At the r2SCAN level, Sc2Rh2Ga3Ge (Cm, #8) shows a shear elastic modulus of 49.2 GPa, an elastic modulus (E) of 131 GPa, a transverse contraction ratio of 0.33, a ρ_calc of 7.29 g/cm3, a bulk modulus −V(∂P/∂V) of 128 GPa and a universal anisotropy factor AU of 1.1. At the r2SCAN level, V6Rh12Zn (R-3, #148) shows an absorptive part of the interband relative permittivity at 0.5 eV of 143, an absorptive part of the interband relative permittivity at 0.75 eV of 95, an absorptive part of the interband relative permittivity at 1 eV of 73, an absorptive part of the interband relative permittivity at 1.25 eV of 62, an absorptive part of the interband relative permittivity at 1.5 eV of 59 and an absorptive part of the interband relative permittivity at 2 eV of 48.